Simulation summary

Q: What does HSE06 give for ordered LaAu$_{2}$ZnAl$_{0.5}$Ga$_{0.5}$ in C222 (+5.4% shear strain between [100] and [010])?
A: The E$_{strained}$ − E$_{unstrained}$ is 5.976 meV per atom and the τ is 1.666 GPa.

Task: estimate the PET-MAD-S 1.6 (machine-learned potential) result for La2IrIn8 in P4/mmm (+2% uniaxial strain along [110], other dimensions held).
Answer: E$_{strained}$ − E$_{unstrained}$ 2.898 meV per atom and longitudinal stress in uniaxial tension (+) or compression (−) 1.849 GPa

Task: estimate the MACE-MPA-0 (machine-learned potential) result for Al$_{3}$Co$_{3}$NbTa in P4mm (+2% biaxial strain in the (001) plane, other dimensions held).
Answer: E$_{strained}$ − E$_{unstrained}$ 12.12 meV per atom and half-trace of the in-plane stress tensor (compression negative) 6.602 GPa

Task: estimate the rVV10 result for C$_{12}$H$_{8}$O$_{4}$S$_{4}$ in C222$_{1}$ (-1.2% biaxial strain in the (001) plane).
Answer: E$_{strained}$ − E$_{unstrained}$ 0.751 meV per atom and half-trace of the in-plane stress tensor (compression negative) -0.987 GPa

Q: What does PET-OMat-S (machine-learned potential) give for CuNi$_{2}$Sn in Fm$\bar{3}$m (+3% uniaxial strain along [110])?
A: The E$_{strained}$ − E$_{unstrained}$ is -0.605 meV per atom and the longitudinal stress in uniaxial tension (+) or compression (−) is 0.338 GPa.

Task: estimate the Stillinger-Weber (force field) result for ordered Cd$_{0.5}$Zn$_{0.5}$Se in P3m1 (-1.2% biaxial strain in the (0001) plane).
Answer: E$_{strained}$ − E$_{unstrained}$ 2.971 meV per atom and half-trace of the in-plane stress tensor (compression negative) -1.596 GPa

Task: estimate the MACE-MPA-0 (machine-learned potential) result for a 2D sheet of As$_{5}$P (+3% biaxial strain in its plane).
Answer: E$_{strained}$ − E$_{unstrained}$ 14.55 meV per atom and average in-plane stress (tensile positive) 1.700 N/m

Task: estimate the PET-MAD-S 1.6 (machine-learned potential) result for Pb6CdSTe6 in R3m (+0.5% biaxial strain in the (0001) plane).
Answer: E$_{strained}$ − E$_{unstrained}$ 0.324 meV per atom and half-trace of the in-plane stress tensor (compression negative) 0.300 GPa

Q: What does PBEsol give for CoCu$_{11}$ in C2/m (+1.5% biaxial strain in the (010) plane) (remark: doubtful)?
A: The E$_{strained}$ − E$_{unstrained}$ is 4.447 meV per atom.

Q: What does r²SCAN give for Ca$_{2}$Nb$_{2}$O$_{7}$ (calcium pyroniobate) in C2/m (+2% biaxial strain in the (001) plane, other dimensions held) (remark: doubtful)?
A: The E$_{strained}$ − E$_{unstrained}$ is 7.463 meV per atom.

Task: estimate the r2SCAN+D3(BJ) result for γ-indium monoselenide (+1% uniaxial strain along [1-100]).
Answer: E$_{strained}$ − E$_{unstrained}$ 0.532 meV per atom and longitudinal stress in uniaxial tension (+) or compression (−) 0.604 GPa

Q: What does r²SCAN give for Al$_{2}$BIn$_{2}$P$_{5}$ in Cm (-2.4% biaxial strain in the (010) plane)?
A: The E$_{strained}$ − E$_{unstrained}$ is 14.62 meV per atom and the half-trace of the in-plane stress tensor (compression negative) is -4.798 GPa.

Task: estimate the r2SCAN+D3(BJ) result for C$_{6}$N$_{6}$O$_{3}$ in P2$_{1}$ (+2.25% biaxial strain in the (001) plane).
Answer: E$_{strained}$ − E$_{unstrained}$ 0.525 meV per atom and half-trace of the in-plane stress tensor (compression negative) 0.194 GPa

Task: estimate the r²SCAN result for AgAu3Hg4S4 in P-1 (+1.5% biaxial strain in the (100) plane).
Answer: E$_{strained}$ − E$_{unstrained}$ 1.620 meV per atom and half-trace of the in-plane stress tensor (compression negative) 0.690 GPa

Task: estimate the MACE-MPA-0 (machine-learned potential) result for CrO$_{6}$Sn$_{2}$ in P4$_{2}$/mnm (-1.6% uniaxial strain along [110]).
Answer: E$_{strained}$ − E$_{unstrained}$ 2.427 meV per atom and longitudinal stress in uniaxial tension (+) or compression (−) -4.464 GPa

Q: What does optPBE-vdW give for C$_{4}$H$_{8}$I$_{4}$Sn in P$\bar{4}$2$_{1}$c (+1.5% biaxial strain in the (110) plane, other dimensions held)?
A: The E$_{strained}$ − E$_{unstrained}$ is 0.271 meV per atom and the half-trace of the in-plane stress tensor (compression negative) is 0.301 GPa.

Task: estimate the PET-OMAD-S (machine-learned potential) result for CNTiZr in R3m (-2.4% uniaxial strain along [1-100], other dimensions held).
Answer: E$_{strained}$ − E$_{unstrained}$ 9.046 meV per atom and longitudinal stress in uniaxial tension (+) or compression (−) -11.31 GPa

Q: What does r²SCAN give for Mg$_{2}$Se$_{4}$Sn in Fd$\bar{3}$m (+1.6% biaxial strain in the (001) plane)?
A: The E$_{strained}$ − E$_{unstrained}$ is 2.542 meV per atom and the half-trace of the in-plane stress tensor (compression negative) is 1.036 GPa.

Task: estimate the r2SCAN+D3(BJ) result for As$_{4}$Te$_{3}$ in R$\bar{3}$m (-3% uniaxial strain along [0001]).
Answer: E$_{strained}$ − E$_{unstrained}$ 2.569 meV per atom and longitudinal stress in uniaxial tension (+) or compression (−) -1.067 GPa

Q: What does EAM (force field) give for Mo2CoPtAl8 in R3 (-4.5% biaxial strain in the (10-10) plane)?
A: The E$_{strained}$ − E$_{unstrained}$ is 25.53 meV per atom and the half-trace of the in-plane stress tensor (compression negative) is -5.037 GPa.

Q: What does PBEsol give for Sc$_{2}$Te$_{3}$ (scandium(III) telluride) in Fddd (+1.5% biaxial strain in the (100) plane)?
A: The E$_{strained}$ − E$_{unstrained}$ is 3.165 meV per atom and the half-trace of the in-plane stress tensor (compression negative) is 1.155 GPa.

Q: What does MACE-MPA-0 (machine-learned potential) give for SnTi$_{6}$Zn in P4/mmm (-1% uniaxial strain along [001])?
A: The E$_{strained}$ − E$_{unstrained}$ is 0.206 meV per atom and the longitudinal stress in uniaxial tension (+) or compression (−) is -0.383 GPa.

Task: estimate the PBEsol result for Ag$_{2}$O$_{4}$Sc in I4$_{1}$/a (+1.5% uniaxial strain along [001], other dimensions held).
Answer: E$_{strained}$ − E$_{unstrained}$ 1.859 meV per atom and longitudinal stress in uniaxial tension (+) or compression (−) 3.766 GPa

Q: What does PBEsol give for CdTiO$_{3}$ (cadmium titanate) in Pna2$_{1}$ (-2.25% biaxial strain in the (010) plane)?
A: The E$_{strained}$ − E$_{unstrained}$ is 10.73 meV per atom and the half-trace of the in-plane stress tensor (compression negative) is -7.320 GPa.

Task: estimate the PET-OMat-S (machine-learned potential) result for Ag$_{7}$F$_{31}$Zr$_{6}$ in R$\bar{3}$ (-1% uniaxial strain along [11-20]).
Answer: E$_{strained}$ − E$_{unstrained}$ 0.309 meV per atom and longitudinal stress in uniaxial tension (+) or compression (−) -0.757 GPa

Q: What does Stillinger-Weber (force field) give for HgZnSe2 in Cm (+1.5% uniaxial strain along [11-20], other dimensions held)?
A: The E$_{strained}$ − E$_{unstrained}$ is 1.787 meV per atom and the longitudinal stress in uniaxial tension (+) or compression (−) is 1.536 GPa.

Q: What does PBEsol give for β-cesium lead bromide (-3% uniaxial strain along [100])?
A: The E$_{strained}$ − E$_{unstrained}$ is 1.413 meV per atom and the longitudinal stress in uniaxial tension (+) or compression (−) is -0.371 GPa.

Q: What does PET-OMat-S (machine-learned potential) give for ordered In$_{0.5}$Ga$_{0.5}$P in P3m1 (-1.5% biaxial strain in the (0001) plane)?
A: The E$_{strained}$ − E$_{unstrained}$ is 5.161 meV per atom and the half-trace of the in-plane stress tensor (compression negative) is -2.316 GPa.

Task: estimate the r2SCAN+D3(BJ) result for ordered GaSe$_{0.5}$S$_{0.5}$ in Cm (-3% uniaxial strain along [100]).
Answer: E$_{strained}$ − E$_{unstrained}$ 4.019 meV per atom and longitudinal stress in uniaxial tension (+) or compression (−) -1.938 GPa

Q: What does PBEsol give for Cd$_{5}$HgS$_{3}$Se$_{2}$Te in Cm (-2.4% biaxial strain in the (001) plane, other dimensions held) (remark: doubtful: two programs disagree under PBEsol)?
A: The E$_{strained}$ − E$_{unstrained}$ is 13.23 meV per atom.

Task: estimate the CHGNet 0.3.0+D3(BJ) (machine-learned potential) result for CdGa4As4Se in R3m (+3% uniaxial strain along [11-20], other dimensions held).
Answer: E$_{strained}$ − E$_{unstrained}$ 3.137 meV per atom and longitudinal stress in uniaxial tension (+) or compression (−) 1.349 GPa

Q: What does r²SCAN give for Se$_{3}$Sn$_{2}$Sr in Immm (-1.2% uniaxial strain along [010])?
A: The E$_{strained}$ − E$_{unstrained}$ is 1.719 meV per atom and the longitudinal stress in uniaxial tension (+) or compression (−) is -1.571 GPa.